DFT results

Compound & Space group & Case & Method & Remark & Result & measured \\
\hline
CoAlO3 (0001) & R-3 & 8.6 Å thick & DFT-PBE & - & ionization potential 6.85 eV & - \\
Co2Cr3FeO8 & R-3m & - & DFT-PBE & not the ground state & largest spin moment on one atom 2.832 μB; energy of mixing from CoFe2O4 and CoCr2O4 in the Fd-3m structure 6.282 meV/atom & - \\
GaAl4Sb5 & Imm2 & (010) surface, 10.9 Å film & LAK & - & calculated band gap 0.97 eV & Al0.8Ga0.2Sb (alloy, F-43m): band gap = 1.49 eV (300 K, cast ingot, p-type 8.6e17 to 2.8e18 cm-3, optical) \\
Cd4SSeTe2 & R3m & (11-20) surface, 11.0 Å film & PET-OMat-S (machine-learned potential) & - & surface energy 0.18 J/m² & - \\
ordered Hf0.6Ti0.4N & R-3m & neutral V_N (site 1 of 3), periodic cell with 40 atoms & DFT-PBE & - & mean outward shift of the defect site's first shell of neighbours 0.057 Å; largest shift of a host atom 0.093 Å & - \\
WMo2ReS8 & - & two-dimensional crystal & GFN1-xTB (tight binding) & - & density of states within about 0.4 eV of the Fermi level 0.251 states/eV per atom & - \\
Ga2SeS & - & neutral Se vacancy in a sheet, 32-atom cell & DFT (LDA) & - & ionization potential 5.84 eV & - \\
Au2In3Sn & R3m & As_Sn, 1 out of 4 & DFT-r2SCAN & - & substitution energy 0.58 eV & - \\
Pt3In7 & Im-3m & - & DFT-PBE & doubtful & density of states within about 0.4 eV of the Fermi level 0.273 states/eV per atom & - \\
In2Al2N3P (010) & Cm & 3.5 Å thick & DFT-r2SCAN & - & surface energy 0.92 J/m² & - \\
ordered Hf1.75Ti0.25CN & Pmm2 & Mo_Hf (site 5 of 5), 1 out of 14 & DFT-PBE & - & substitution energy 3.09 eV & - \\
Ga2NP & P3m1 & (11-20) surface, 5.3 Å film & DFT-PBE & - & calculated smallest direct gap 1.320 eV & - \\
Ni3Al4 (110) & C2/m & 10.9 Å thick & DFT-PBE & - & work function 4.06 eV & - \\
PbSe & Cmcm & two-dimensional crystal, 2-layer stack & DFT-PBE & - & ionization potential 4.41 eV & - \\
γ-TiCu (100) & P4/nmm & 7.8 Å thick & PW91 & - & work function 3.02 eV & - \\
BaSeS & Cc & - & PBE+D3 & - & shear modulus (Hill average) 12.60 GPa; Young's modulus (Hill average) 33.69 GPa; highest zone-centre vibration of the computed cell 331.6 cm⁻¹; energy of mixing from BaS2 and BaSe2 in the C2/c structure 20.02 meV/atom; Poisson's ratio (Hill average) 0.337; longitudinal speed of sound in a polycrystal 3.413 km/s & - \\